Compound & Space group & Method & Remark & net magnetic moment μ [μB/atom] \\
\hline
RbMn3O6 & Cmcm & DFT-r2SCAN & - & 0.00 \\
Hf3AlN & Pm-3m & DFT-PBE & - & 0.00 \\
Na2Cu8Se5 & C2 & DFT-HSE06 & - & 0.00 \\
LiSc2AlSn2 & Immm & DFT-r2SCAN & - & 0.00 \\
BaAu(CN)3 & P4/nmm & DFT-r2SCAN & - & 0.00 \\
NdPb4Sb4 & P-3m1 & r²SCAN+rVV10 & 4f moments left out & 0.00 \\
Gd(NH2)3 & P6322 & r²SCAN+rVV10 & - & 0.00 \\
PCl3 & P-1 & r²SCAN+D4 & - & 0.00 \\
Li7Ge2O6F3 & R-3 & r²SCANh & - & 0.00 \\
BaRh4As12 & Im-3 & DFT-r2SCAN & - & 0.00 \\
CsRb4AuSn4 & I-4 & DFT-r2SCAN & - & 0.00 \\
Li3FeSiO5 & P1 & r²SCAN+U & - & 0.00 \\
AgCoS2 & R3m & r²SCAN+rVV10 & - & 0.00 \\
Pb2AlF7 & Cc & DFT-PBE & - & 0.00 \\
Na2Li3AuS3 & C2/m & DFT-r2SCAN & - & 0.00 \\
K3TiS4 & C2/m & r²SCAN+rVV10 & - & 0.00 \\
RbICl & P42/m & DFT-PBE & - & 0.00 \\
VW2CAs & Cmcm & DFT-r2SCAN & - & 0.00 \\
SF2 & P21 & r²SCAN+D4 & - & 0.00 \\
VRe5B3 & Fmm2 & DFT-r2SCAN & - & 0.00 \\
TlCuSb2Te4 & Cmc21 & r²SCAN+rVV10 & - & 0.00 \\
Ruddlesden-Popper Sr3Mo2O7 & I4/mmm & DFT-r2SCAN & - & 0.02 \\
MnSe & Pa-3 & DFT-r2SCAN & - & 0.00 \\
AgUF6 & P42/m & r²SCAN+U & - & 0.00 \\
KZn4As3 & R-3m & r²SCAN+rVV10 & - & 0.00 \\
LiGaAsCl7 & P63mc & r²SCAN+D4 & - & 0.00 \\
Al3PS3 & R-3m & r²SCAN+rVV10 & - & 0.00 \\
Rb2HgGePo4 & I-42m & r²SCAN+rVV10 & - & 0.00 \\
Ge3Te2S & P3m1 & DFT-PBE & - & 0.00 \\
AgF & P63/mmc & DFT-r2SCAN & - & 0.00 \\
CsMnFeTe3 & Pmm2 & DFT-r2SCAN & - & 0.00 \\
Sr4Mn4O11 & Amm2 & DFT-PBEsol & - & 0.00 \\